Calculated properties

At the HSE06 on r²SCAN geometries level, a Ga atom (bonded to 5 O at 1.82 to 2.25 Å) in amorphous In-Ga-Zn oxide (In:Ga:Zn = 5:1:3) (defect-free, quenched sample 6) (remark: such values missed their lab check; a learned potential made the glass; the sign means little, as η is near 1) shows a ⁷¹Ga quadrupole coupling constant (C_Q) of -19.4 MHz.
At the r2SCAN level, a Ga atom (bonded to 4 O; 3.17 Å from the defect) at interstitial H (charge +1; as a hydroxyl; nearest metals Zn at 2.4 Å, Ga at 2.5 Å, Ga at 2.5 Å, In at 2.7 Å and In at 2.8 Å) in a-InGaZnO (In:Ga:Zn = 1:4:1) (remark: such values missed their lab check; a learned potential made the glass) shows a ⁷¹Ga quadrupole coupling constant (C_Q) of 10.8 MHz and a quadrupole asymmetry parameter η of 0.77.
According to LAK on r²SCAN geometries, a Ga atom (bonded to 4 O; 3.60 Å from the defect) at an O vacancy with one H 2.1 Å away (charge -1; as H on metal; the missing O was bonded to 3 Ga; the metals nearest to the vacant site are Ga at 1.7 Å, In at 1.7 Å, Ga at 2.7 Å, Ga at 3.3 Å and Ga at 3.4 Å) in indium gallium oxide (amorphous, 1 In per 1 Ga) (remark: such values missed their lab check; a learned potential made the glass; metals trap two of the electrons, and in HSE06 such forms are almost never as stable as charge +1; includes a lasting rearrangement of the glass) has a ⁷¹Ga quadrupole coupling constant (C_Q) of 14.1 MHz.
At the HSE06 on r²SCAN geometries level, a Ga atom (bonded to 4 O; 1.92 Å from the defect) at an O vacancy (charge +2; the missing O was bonded to 3 Ga; nearest metals Ga at 1.9 Å, Ga at 2.4 Å, Ga at 2.7 Å, Ga at 3.0 Å and Ga at 3.2 Å) in amorphous Ga2O3 (a-Ga2O3) (remark: such values missed their lab check; a learned potential made the glass) shows a ⁷¹Ga quadrupole coupling constant (C_Q) of -16.7 MHz.
According to r2SCAN, a Ga atom (bonded to 5 O; 3.33 Å from the defect) at an O vacancy (charge +2; the missing O was bonded to 2 In and 1 Ga; nearest metals In at 2.1 Å, Ga at 2.2 Å, In at 2.5 Å, In at 2.9 Å and In at 3.1 Å) in indium gallium oxide (amorphous, 1 In per 2 Ga) (remark: such values missed their lab check; a learned potential made the glass; includes a lasting rearrangement of the glass) has a ⁷¹Ga quadrupole coupling constant (C_Q) of 22.4 MHz and a quadrupole asymmetry parameter η of 0.18.
At the r2SCAN level, a Ga atom (bonded to 4 O at 1.82 to 1.91 Å) in amorphous In-Ga-Zn oxide (In:Ga:Zn = 1:3:6) (defect-free, quenched sample 8) (remark: such values missed their lab check; a learned potential made the glass) shows a ⁷¹Ga quadrupole coupling constant (C_Q) of 16.0 MHz and a quadrupole asymmetry parameter η of 0.37.
According to HSE06 on r²SCAN geometries, a Ga atom (bonded to 4 O; 2.57 Å from the defect) at interstitial H (charge -1; as a hydroxyl; nearest metals Ga at 2.6 Å, Ga at 2.7 Å, In at 2.7 Å, In at 2.8 Å and In at 3.2 Å) in a-InGaZnO (In:Ga:Zn = 3:1:1) (remark: such values missed their lab check; a learned potential made the glass; metals trap two of the electrons, and in HSE06 such forms are almost never as stable as charge +1) has a ⁷¹Ga quadrupole coupling constant (C_Q) of -16.0 MHz.
At the LAK on r²SCAN geometries level, a Ga atom (bonded to 4 O; to 5 O without the defect; 2.32 Å from the defect) at an O vacancy holding one H (charge +1; as H on metal; the missing O was bonded to 1 Ga and 3 Zn; nearest metals Zn at 2.0 Å, Zn at 2.2 Å, Ga at 2.3 Å, Zn at 2.7 Å and Zn at 3.3 Å) in amorphous In-Ga-Zn oxide (In:Ga:Zn = 2:1:2) (remark: such values missed their lab check; a learned potential made the glass) shows a ⁷¹Ga quadrupole coupling constant (C_Q) of 35.1 MHz.